orthorhombic titanium disilicide (Fddd, orthorhombic), silicon-on-titanium antisite, lattice parameters ordered a < b < c
functional: RPBE + dilute-defect thermodynamics
remark: not checked against measurements
effective E_f of the defect in stoichiometric material at low T: 2.78 eV

cubic PtAl (P213, cubic), aluminum-on-platinum antisite
functional: r2SCAN + dilute-defect thermodynamics
remark: not checked against measurements; may not be converged with the cell's size
effective E_f of the defect in stoichiometric material at low T: 2.38 eV

Ru2Si (Pnma), interstitial Ru, having pushed one Si off its site
functional: r2SCAN + dilute-defect thermodynamics
remark: not checked against measurements; may depend on the cell's size
effective E_f of the defect in stoichiometric material at low T: 3.62 eV

tetragonal tungsten disilicide (I4/mmm, tetragonal), tungsten vacancy defect
functional: r2SCAN + dilute-defect thermodynamics
remark: not checked against measurements
effective E_f of the defect in stoichiometric material at low T: 2.06 eV

rhombohedral calcium disilicide (R-3m, rhombohedral), off-center Si on the Ca site
functional: RPBE + dilute-defect thermodynamics
remark: not checked against measurements
effective E_f of the defect in stoichiometric material at low T: 1.61 eV

NiSi (Pnma), Ni vacancy
functional: PBEsol + dilute-defect thermodynamics
remark: not checked against measurements
effective E_f of the defect in stoichiometric material at low T: 1.35 eV

CoSi2 (Fm-3m), Co vacancy
functional: PBEsol + dilute-defect thermodynamics
remark: not checked against measurements
effective E_f of the defect in stoichiometric material at low T: 0.80 eV

cubic cobalt monosilicide (P213, cubic), silicon-on-cobalt antisite
functional: PBEsol + dilute-defect thermodynamics
remark: not checked against measurements; may not be converged with the cell's size
effective E_f of the defect in stoichiometric material at low T: 3.84 eV

cubic Mo3Al (Pm-3n, cubic), molybdenum vacancy defect
functional: PBEsol + dilute-defect thermodynamics
remark: not checked against measurements
effective E_f of the defect in stoichiometric material at low T: 3.31 eV

hexagonal Al5W (P6322, hexagonal), aluminum vacancy defect, Wyckoff position 2b (Al)
functional: RPBE + dilute-defect thermodynamics
remark: not checked against measurements
effective E_f of the defect in stoichiometric material at low T: 1.56 eV

tetragonal titanium trialuminide (I4/mmm, tetragonal), titanium-on-aluminum antisite, 2b sublattice of Al, Strukturbericht D0_22
functional: r2SCAN + dilute-defect thermodynamics
remark: not checked against measurements
effective E_f of the defect in stoichiometric material at low T: 1.32 eV

Os2Al3 (I4/mmm), interstitial Os
functional: RPBE + dilute-defect thermodynamics
remark: not checked against measurements
effective E_f of the defect in stoichiometric material at low T: 6.47 eV

cubic Al2Sc (Fd-3m, cubic), aluminum-on-scandium antisite
functional: RPBE + dilute-defect thermodynamics
remark: not checked against measurements
effective E_f of the defect in stoichiometric material at low T: 1.39 eV

orthorhombic HfAl (Cmcm, orthorhombic), interstitial hafnium, displacing one Al atom from its lattice site
functional: PBEsol + dilute-defect thermodynamics
remark: not checked against measurements; may depend on the cell's size
effective E_f of the defect in stoichiometric material at low T: 3.86 eV

tetragonal diplatinum silicide (I4/mmm, tetragonal), interstitial silicon
functional: RPBE + dilute-defect thermodynamics
remark: not checked against measurements
effective E_f of the defect in stoichiometric material at low T: 2.80 eV

LaSi2 (I41/amd), Si vacancy
functional: RPBE + dilute-defect thermodynamics
remark: not checked against measurements
effective E_f of the defect in stoichiometric material at low T: 0.75 eV

tetragonal zirconium trialuminide (I4/mmm, tetragonal), zirconium vacancy defect, D0₂₃ structure
functional: r2SCAN + dilute-defect thermodynamics
remark: not checked against measurements
effective E_f of the defect in stoichiometric material at low T: 1.61 eV

cubic rhodium silicide (P213, cubic), silicon vacancy defect
functional: r2SCAN + dilute-defect thermodynamics
remark: not checked against measurements
effective E_f of the defect in stoichiometric material at low T: 1.12 eV

tetragonal dizirconium silicide (I4/mcm, tetragonal), interstitial silicon
functional: RPBE + dilute-defect thermodynamics
remark: not checked against measurements
effective E_f of the defect in stoichiometric material at low T: 3.77 eV

W5Si3 (I4/mcm), Si on W's site, the 4b W site
functional: PBEsol + dilute-defect thermodynamics
remark: not checked against measurements
effective E_f of the defect in stoichiometric material at low T: 1.48 eV

monoclinic AuAl (P21/m, monoclinic), gold-on-aluminum antisite, Al(2e) site, first neighbor Au at 2.61 Å, monoclinic β = 92°
functional: r2SCAN + dilute-defect thermodynamics
remark: not checked against measurements
effective E_f of the defect in stoichiometric material at low T: 1.04 eV

tetragonal Re2Al (I4/mmm, tetragonal), aluminum-on-rhenium antisite
functional: r2SCAN + dilute-defect thermodynamics
remark: not checked against measurements
effective E_f of the defect in stoichiometric material at low T: 1.37 eV

cubic trimolybdenum silicide (Pm-3n, cubic), interstitial molybdenum, displacing one Si atom from its lattice site
functional: r2SCAN + dilute-defect thermodynamics
remark: not checked against measurements
effective E_f of the defect in stoichiometric material at low T: 8.02 eV

hexagonal pentatitanium trisilicide (P63/mcm, hexagonal), silicon vacancy defect
functional: RPBE + dilute-defect thermodynamics
remark: not checked against measurements; it's magnetic in only some functionals
effective E_f of the defect in stoichiometric material at low T: 1.98 eV

hexagonal tantalum disilicide (P6222, hexagonal), interstitial silicon
functional: RPBE + dilute-defect thermodynamics
remark: not checked against measurements
effective E_f of the defect in stoichiometric material at low T: 4.04 eV

hexagonal Al3Y (P63/mmc, hexagonal), interstitial aluminum
functional: r2SCAN + dilute-defect thermodynamics
remark: not checked against measurements
effective E_f of the defect in stoichiometric material at low T: 3.37 eV

tetragonal Al3Hf (I4/mmm, tetragonal), interstitial aluminum, D0_22 structure
functional: r2SCAN + dilute-defect thermodynamics
remark: not checked against measurements; a host atom left its site as it relaxed
effective E_f of the defect in stoichiometric material at low T: 0.97 eV

cubic Al3Li (Pm-3m, cubic), interstitial aluminum, displacing one Li atom from its lattice site
functional: r2SCAN + dilute-defect thermodynamics
remark: not checked against measurements
effective E_f of the defect in stoichiometric material at low T: 2.36 eV

trigonal Cu2Al3 (P-3m1, trigonal), interstitial copper
functional: PBEsol + dilute-defect thermodynamics
remark: not checked against measurements
effective E_f of the defect in stoichiometric material at low T: 0.32 eV

orthorhombic zirconium monosilicide (Cmcm, orthorhombic), silicon vacancy defect
functional: RPBE + dilute-defect thermodynamics
remark: not checked against measurements
effective E_f of the defect in stoichiometric material at low T: 2.10 eV

hexagonal vanadium disilicide (P6222, hexagonal), interstitial silicon
functional: RPBE + dilute-defect thermodynamics
remark: not checked against measurements
effective E_f of the defect in stoichiometric material at low T: 4.40 eV

orthorhombic hafnium disilicide (Cmcm, orthorhombic), interstitial silicon
functional: PBEsol + dilute-defect thermodynamics
remark: not checked against measurements
effective E_f of the defect in stoichiometric material at low T: 3.59 eV